Simulation summary

2H-SnS2 (P-3m1), +1.6% uniaxial strain along [11-20] by HSE06+D3(BJ) => calculated electronic band gap 2.17 eV; vs lab value: unstrained SnS2 (berndtite, P-3m1): band gap = 2.1 eV
Cd2Si2P3As (C2) by PBEsol => electron effective mass m* 0.34 m₀
NaLi3Zr2Se6 (C2) by r²SCAN => mean nearest-neighbour (NN) distance of sodium for a coordination number of 6 2.881 Å, mean nearest-neighbour (NN) distance of lithium for a coordination number of 6 2.821 Å
CrMo2Rh6Pt3 (C2/m) by r²SCAN => electronic DOS in a window of about ±0.4 eV centered on the Fermi energy 0.909 states/eV per atom, spin polarization around the Fermi energy 23.79 %, largest normal-mode wavenumber at the simulation cell's Brillouin-zone center 234.5 cm-1, largest single-site spin moment (m_max) 3.276 μB
MoPt2Cu (P4/mmm) by PBEsol (remark: doubtful) => basal-plane ρe-ph at 300 K 10.00 μΩ-cm, c-axis ρe-ph at 300 K 10.04 μΩ-cm, electron-phonon coupling strength λ 0.317, electron mean free path at 300 K 11.87 nm
Co2PdAl3 (P4/mmm) by MACE-MPA-0 (machine-learned potential) => mean atomic volume 12.5 Å3/atom
Mg2HgO3 (Pmmm) by PBEsol => enthalpy of formation -1.80 eV atom⁻¹
AlGaN2 (P-4m2), 3 + 3 superlattice by optB88-vdW => calculated electronic band gap 2.78 eV